Crystal, Symmetry, System, Theory, Result
Ca2Al3Ga5, "Pm, no. 6", -, r2SCAN+SOC, density of states within about 0.2 eV of the Fermi energy 0.176 states/eV per atom; relative energy vs. C222 ordering 30.39 meV atom⁻¹
LuRu, "Pm-3m, no. 221", on the lattice of ScRu, r2SCAN, density of states within about 0.2 eV of the Fermi energy 0.705 states/eV per atom; mean magnitude of the group velocity on the Fermi surface 6.599 10⁵ m/s; Voigt–Reuss–Hill shear modulus 83.40 GPa; E_VRH 221.3 GPa; stiffness matrix element C11 337.9 GPa; stiffness matrix element C12 150.4 GPa